Cs2Rb2Li2BiSb [Pm] | SevenNet-l3i5+D3(BJ) (machine-learned potential) (remark: doubtful: it relaxed to a cell whose proportions differ from the given one's by over 8%) | volume per atom: 40.3 A^3/atom
SrNbP2O8 [C2/m] | r²SCAN | volume per atom: 13.6 A^3/atom
GeSb2S2Te2 [R3m], +3.6% [11-20]/[0001] shear strain | r2SCAN+rVV10 | mean nearest-neighbor separation: 2.797 angstrom | shortest bond length from S to its first coordination sphere: 2.676 angstrom
CoPt3Al4 [R3] | TM | mean density of states in a window of roughly ±0.4 eV centred on E_F: 0.537 states/eV per atom